Computed values

Calculations on HfTi2TaSi4 (space group Pmmm) with RPBE yield an electronic DOS in a window of about ±0.2 eV centered on the Fermi energy of 0.585 states/eV per atom.
With PBE+D3(BJ), we obtain for tetragonal Sr₂CuO₂I₂ (space group I4/mmm) (-2.4% uniaxial strain along [110]) (remark: doubtful) an electronic DOS in a window of about ±0.2 eV centered on the Fermi energy of 0.138 states/eV per atom.
Calculations on rhombohedral Mn₂NiCu (space group R3m) (+1.2% shear strain between [0001] and [11-20]) with r²SCAN yield an electronic DOS in a window of about ±0.2 eV centered on the Fermi energy of 1.188 states/eV per atom, a mean carrier speed at the Fermi energy of 2.469 10⁵ m/s, an energy relative to the unstrained structure of 0.376 meV/atom and a τ of 0.933 GPa.
With LDA, we obtain for hcp gold (+1.6% biaxial strain in the (11-20) plane) an electronic DOS in a window of about ±0.2 eV centered on the Fermi energy of 0.309 states/eV per atom and a mean carrier speed at the Fermi energy of 12.64 10⁵ m/s.
Calculations on hexagonal zirconium mononitride (space group P6₃/mmc) (+1.5% uniaxial strain along [11-20], other dimensions held) with PBEsol yield an electronic DOS in a window of about ±0.2 eV centered on the Fermi energy of 0.257 states/eV per atom.
Calculations on cubic Co₃NiFe₄ (space group Im3̄m) (-4.5% uniaxial strain along [001]) with r²SCAN yield an electronic DOS in a window of about ±0.2 eV centered on the Fermi energy of 0.775 states/eV per atom, a spin polarisation in the vicinity of the Fermi level of -66.79 % and a maximum local spin moment of 3.081 μB.
Calculations on trigonal Co₂CuIn (space group P3m1) (on the lattice of Co2CuAl) with PBE yield an electronic DOS in a window of about ±0.2 eV centered on the Fermi energy of 0.769 states/eV per atom, a maximum local spin moment of 1.642 μB, a direction-averaged ωp of 5.304 eV, an unscreened plasma energy in the basal plane of 5.364 eV, a ħω_p,c of 5.181 eV and a (ρλ)_avg over directions of 9.154 10⁻¹⁶ Ω m².
Calculations on tetragonal WGeSi (space group I4mm) (+2.25% shear strain between [100] and [001]) with LDA (VWN) yield an electronic DOS in a window of about ±0.2 eV centered on the Fermi energy of 0.174 states/eV per atom and a mean carrier speed at the Fermi energy of 4.865 10⁵ m/s.
Calculations on cubic Sc₃BPb (space group Pm3̄m) with r²SCAN yield an electronic DOS in a window of about ±0.2 eV centered on the Fermi energy of 0.214 states/eV per atom.
Calculations on Au3Ag2 (space group P-3m1) (on the lattice of Au3In2) with PBE yield an electronic DOS in a window of about ±0.2 eV centered on the Fermi energy of 0.288 states/eV per atom.
Calculations on tetragonal MnCoB₂ (space group I4̄m2) with r²SCAN yield an electronic DOS in a window of about ±0.2 eV centered on the Fermi energy of 0.474 states/eV per atom, a spin polarisation in the vicinity of the Fermi level of 6.17 % and a maximum local spin moment of 2.073 μB.
Calculations on orthorhombic YNbCoAu (space group Amm2) (+1.5% uniaxial strain along [001]) with AM05 yield an electronic DOS in a window of about ±0.2 eV centered on the Fermi energy of 0.550 states/eV per atom and a mean carrier speed at the Fermi energy of 3.360 10⁵ m/s.
With AM05, we obtain for Au2In (space group P63/mmc) an electronic DOS in a window of about ±0.2 eV centered on the Fermi energy of 0.248 states/eV per atom.
Calculations on hexagonal VSSe (space group P6̄m2) (+2% biaxial strain in the (0001) plane) with LDA (VWN) yield an electronic DOS in a window of about ±0.2 eV centered on the Fermi energy of 0.868 states/eV per atom, a spin polarisation in the vicinity of the Fermi level of -16.63 % and a maximum local spin moment of 0.439 μB.
Calculations on rock-salt hafnium mononitride (space group Fm3̄m) with rSCAN yield an electronic DOS in a window of about ±0.2 eV centered on the Fermi energy of 0.299 states/eV per atom and a mean carrier speed at the Fermi energy of 11.07 10⁵ m/s.
Calculations on rhombohedral TiHfCN (space group R3m) with PBEsol yield an electronic DOS in a window of about ±0.2 eV centered on the Fermi energy of 0.296 states/eV per atom and a mean carrier speed at the Fermi energy of 6.701 10⁵ m/s.
Calculations on orthorhombic Co₄HfNbSi₄ (space group Cmmm) with PBE+SOC yield an electronic DOS in a window of about ±0.2 eV centered on the Fermi energy of 0.506 states/eV per atom.
With PBE, we obtain for tetragonal LaCo₂GeSi (space group I4mm) (-1.5% biaxial strain in the (110) plane) an electronic DOS in a window of about ±0.2 eV centered on the Fermi energy of 0.868 states/eV per atom, an energy relative to the unstrained structure of 5.514 meV/atom and a mean in-plane normal stress in the tension-positive convention of -3.294 GPa.
Calculations on orthorhombic MnFePtNi (space group Pmmm) (+1.5% biaxial strain in the (010) plane) with PBE (remark: not the ground state) yield an electronic DOS in a window of about ±0.2 eV centered on the Fermi energy of 1.155 states/eV per atom, a spin polarisation in the vicinity of the Fermi level of 29.36 % and a maximum local spin moment of 2.707 μB.
With PBE, we obtain for Cu2AsBr (space group P3m1) (+3% uniaxial strain along [11-20], other dimensions held) an electronic DOS in a window of about ±0.2 eV centered on the Fermi energy of 0.423 states/eV per atom, a mean carrier speed at the Fermi energy of 4.524 10⁵ m/s, an energy relative to the unstrained structure of 2.719 meV/atom and a uniaxial stress (+ tensile, − compressive) of 1.360 GPa.
With PBEsol, we obtain for tetragonal Mg₄CuO₅ (space group I4/mmm) (-1% biaxial strain in the (001) plane) an electronic DOS in a window of about ±0.2 eV centered on the Fermi energy of 0.299 states/eV per atom, an energy relative to the unstrained structure of 1.809 meV/atom and a mean in-plane normal stress in the tension-positive convention of -3.245 GPa.
With PBE, we obtain for SiPt (space group I-4m2) (on the lattice of SiSn) an electronic DOS in a window of about ±0.2 eV centered on the Fermi energy of 0.646 states/eV per atom and a mean carrier speed at the Fermi energy of 6.004 10⁵ m/s.
Calculations on Ni2CuSn (space group Fm-3m) (+2.4% uniaxial strain along [111], other dimensions held) with PBE yield an electronic DOS in a window of about ±0.2 eV centered on the Fermi energy of 0.579 states/eV per atom, a mean carrier speed at the Fermi energy of 5.886 10⁵ m/s, an energy relative to the unstrained structure of 5.613 meV/atom and a uniaxial stress (+ tensile, − compressive) of 5.470 GPa.
Calculations on tetragonal ordered FeNi₂Ge₀.₅Si₀.₅ (space group P4/mmm) (-1% biaxial strain in the (001) plane) with LDA yield an electronic DOS in a window of about ±0.2 eV centered on the Fermi energy of 1.134 states/eV per atom, a spin polarisation in the vicinity of the Fermi level of -57.51 %, a maximum local spin moment of 2.036 μB, an energy relative to the unstrained structure of 1.273 meV/atom and a mean in-plane normal stress in the tension-positive convention of -2.564 GPa.
Calculations on rhombohedral Ge₂C₃ (space group R3m) (-2.25% biaxial strain in the (0001) plane) with GFN1-xTB (tight binding) yield an electronic DOS in a window of about ±0.2 eV centered on the Fermi energy of 0.131 states/eV per atom.
Calculations on cubic Cu₃Ga (space group Pm3̄m) (on the lattice of Ni3Ga) with r²SCAN yield an electronic DOS in a window of about ±0.2 eV centered on the Fermi energy of 0.261 states/eV per atom and a mean carrier speed at the Fermi energy of 11.75 10⁵ m/s.
Calculations on AlB2-type hafnium diboride (space group P6/mmm) with MS2 yield an electronic DOS in a window of about ±0.2 eV centered on the Fermi energy of 0.095 states/eV per atom.
With PBE, we obtain for monoclinic CdCuO₂ (space group P2₁/m) an electronic DOS in a window of about ±0.2 eV centered on the Fermi energy of 0.201 states/eV per atom.
With PBEsol, we obtain for tetragonal CeZnCuO₄ (space group I4mm) an electronic DOS in a window of about ±0.2 eV centered on the Fermi energy of 0.163 states/eV per atom.
Calculations on trigonal ZrTa₂C₃ (space group P3̄m1) (+1.6% uniaxial strain along [0001]) with r2SCAN+SOC yield an electronic DOS in a window of about ±0.2 eV centered on the Fermi energy of 0.281 states/eV per atom, an energy relative to the unstrained structure of 4.227 meV/atom and a uniaxial stress (+ tensile, − compressive) of 7.381 GPa.
Calculations on tetragonal CrTaC₂ (space group P4/mmm) with WC yield an electronic DOS in a window of about ±0.2 eV centered on the Fermi energy of 0.563 states/eV per atom, a mean carrier speed at the Fermi energy of 3.186 10⁵ m/s, a spin polarisation in the vicinity of the Fermi level of 46.03 % and a maximum local spin moment of 2.102 μB.
Calculations on hexagonal TiCoGe (space group P6̄2m) with PBEsol yield an electronic DOS in a window of about ±0.2 eV centered on the Fermi energy of 0.871 states/eV per atom and a maximum local spin moment of 0.001 μB.